DFT results

At the B2GP-PLYP-D3(BJ)//ωB97X-D3(BJ) level, the dissociative attachment process e + FeI2(CO)4 → I⁻ + FeI(CO)4 in the gas phase (remark: not checked against measurements) shows a thermochemical threshold energy at 0 K of -1.87 eV.
At the r²SCAN + a wind-force scattering model level, the vacancy-mediated Si self-diffusion jump in TiSi (space group No. 62) (2.39 Å hop along (-0.09, 0.5, 0.29) in fractional coordinates) (remark: this method missed its lab check; may be far off, as the crystal has few carriers; its sign is often wrong in transition metals) shows an electron-wind coefficient K, the wind's effective charge times the resistivity (negative if pushed along the electron flow) (current along the jump) of -77 μΩ cm, an electron-wind coefficient K, the wind's effective charge times the resistivity (negative if pushed along the electron flow) (current along b) of 137 μΩ cm and an electron-wind coefficient K, the wind's effective charge times the resistivity (negative if pushed along the electron flow) (current along c) of -347 μΩ cm.
According to rev-vdW-DF2//r²SCAN+rVV10, the reaction Ru(chd)(CO)3 → C9H7O3Ru* + H* (by C-H scission; Ru(chd)(CO)3 = tricarbonyl(1,3-cyclohexadiene)ruthenium) on clean Pt(111) surface (1.07 nm² periodic slab model) (remark: r2SCAN+rVV10 missed its lab check on barriers; its electronic state is in doubt) has a transition-state energy (relative to the separated reactants) of -1.89 eV.
At the DFT (PBEsol) level, oxygen at an interstitial site (O_i) in 3C-GaP (most stable configuration on the diffusion path) (remark: not checked against measurements) shows a lowest principal value of the elastic dipole (positive if it expands the crystal) (charge 0) of 2.4 eV, a middle principal value of the elastic dipole (positive if it expands the crystal) (charge 0) of 2.5 eV and a highest principal value of the elastic dipole (positive if it expands the crystal) (charge 0) of 14.1 eV.
According to r²SCAN-D4//ωB97X-D3(BJ), gaseous ZrCl(OEt) (name: chloro(ethoxo)zirconium) (remark: not checked against measurements; a ground state's spin is unsure) has an adiabatic ionization energy of 6.32 eV, a vertical electron affinity of 0.75 eV and an adiabatic electron affinity of 0.87 eV.
At the HSE06-D3(BJ)//r²SCAN+rVV10 level, the reaction MoF6 → MoF5* + F* at a full inhibitor layer of acetylacetone (enol) (bound by Hacac → C5H7O2* + H*; 0.7 per nm²) on amorphous SiO2 with 4.1 OH per 100 Å² of surface (1.45 nm² periodic slab model) (remark: not checked against measurements; from a constrained structure, not a true saddle; one patch of a glass that a learned potential made; the slab has a lower form) shows a transition-state energy (relative to the separated reactants) of 0.24 eV and an activation barrier (from the adsorbed state) of 1.00 eV.
At the DFT (r2SCAN) level, a TiN(111)/a-HfO2/TiN(111) stack with 5.2 × 10¹⁴ cm⁻² of additional O (interface number 1) (remark: one small model of the interface) shows an areal density of Ti-O bonds from electrode to oxide of 38.7 per nm² and a mean length of Ti-O bonds from electrode to oxide of 2.18 Å.
According to LC-ωPBE-D3(BJ)/SMD//B3LYP-D4, the aqueous oxidation of the Si-H bond of Si(OSiH3)3-H (a cluster model of silicon's native oxide) by H2O2 (stepwise oxidation mechanism, 3 additional explicit waters, etchant concentration 1 mol/L) (remark: this method missed its lab check) has a Gibbs energy of the reactant complex relative to the separated reactants (25 °C) of 37.2 kJ/mol, a Gibbs energy of the intermediate relative to the separated reactants (adduct, 25 °C) of 86.1 kJ/mol, a Gibbs energy of the second transition state relative to the separated reactants (H-O forms, Si-H breaks, O-O breaks and H transfer, 25 °C) of 143.9 kJ/mol and a Gibbs energy of the product complex relative to the separated reactants (25 °C) of -425.3 kJ/mol.